Calculated properties

We ran LDA (VWN)+SOC on LuAu2In [Fm-3m] and found that its density of states N(E) averaged over approximately E$_F$ ± 0.4 eV is 0.378 states/eV per atom.

We ran WC on Ag substituting for Cd (next to 3 S and 3 Se) in Cd4Mg2S3Se3 [P-3m1] (25% Ag) (remark: doubtful) and found that its density of states N(E) averaged over approximately E$_F$ ± 0.4 eV is 0.312 states/eV per atom.

When the point defect Sb$_\text{Te}$ in marcasite FeTe$_2$ (1 out of 16) is calculated with PBE, the density of states N(E) averaged over approximately E$_F$ ± 0.4 eV is 0.371 states/eV per atom.

When a neutral Zr vacancy in AlB2-type ZrB2 [P6/mmm] (24-atom cell) is calculated with SCAN, the density of states N(E) averaged over approximately E$_F$ ± 0.4 eV is 0.171 states/eV per atom.

We ran r2SCAN on LuRuB$_4$ [#55] and found that its density of states N(E) averaged over approximately E$_F$ ± 0.4 eV is 0.180 states/eV per atom.

When Ge substituting for Si in TiMoSi [Ima2] (1 in 8) is calculated with LDA, the density of states N(E) averaged over approximately E$_F$ ± 0.4 eV is 0.771 states/eV per atom.

We ran r2SCAN on HfTe2 [P-3m1] and found that its density of states N(E) averaged over approximately E$_F$ ± 0.4 eV is 0.218 states/eV per atom.

We ran r2SCAN+SOC on the neutral point defect V$_\text{Zr}$ in HfZrCN [#123] (supercell size: 32 atoms) and found that its density of states N(E) averaged over approximately E$_F$ ± 0.4 eV is 0.203 states/eV per atom.

We ran rVV10 on Sb substituting for Te (site 5 of 7) in W2Mo2SeTe7 [Pm] (1 in 14) and found that its density of states N(E) averaged over approximately E$_F$ ± 0.4 eV is 0.364 states/eV per atom.

We ran LDA on HfGa2-type TiAl$_2$ and found that its density of states N(E) averaged over approximately E$_F$ ± 0.4 eV is 0.461 states/eV per atom.

We ran PBEsol on W$_2$NbMoGe$_2$Si$_6$ [#6] and found that its density of states N(E) averaged over approximately E$_F$ ± 0.4 eV is 0.235 states/eV per atom and its mixing enthalpy with respect to Pm WMoGeSi$_3$ and Pm WNbGeSi$_3$ is 2.220 meV/atom.

When ZrN [#71] (+3% biaxial strain in the (110) plane) is calculated with PBE, the density of states N(E) averaged over approximately E$_F$ ± 0.4 eV is 0.333 states/eV per atom.

When a neutral Ga vacancy (site 1 of 5) in Ga5AlN4P2 [P3m1] (36-atom cell) is calculated with PBE, the density of states N(E) averaged over approximately E$_F$ ± 0.4 eV is 0.095 states/eV per atom.

We ran BLYP on Ta$_3$SiC$_4$ [#215] and found that its density of states N(E) averaged over approximately E$_F$ ± 0.4 eV is 0.583 states/eV per atom.

We ran LDA on the point defect In$_\text{Si}$ in a sheet of SiTe$_2$ (25% In doping) and found that its density of states N(E) averaged over approximately E$_F$ ± 0.4 eV is 0.458 states/eV per atom.

When the point defect As$_\text{Se}$ (next to 1 Hf and 2 Ta) in a sheet of HfTaPtSe$_6$ (1 out of 18) is calculated with r2SCAN (remark: doubtful), the density of states N(E) averaged over approximately E$_F$ ± 0.4 eV is 0.297 states/eV per atom.